Simulation summary

| Formula | System | Theory | Remark | Zero-point energy correction to the activation energy [eV] |
|---|---|---|---|---|
| otherwise clean Ge(001)-2×1 | reaction SnH2* → Sn* + H2(g) (elimination from an adsorbed fragment; the group's H leaves with one of its own H atoms) bridging neighbouring atoms of two dimers in one row (Ge and Ge), 2.56 nm² cell | r2SCAN+rVV10 | the surface rearranged as it relaxed | -0.06 |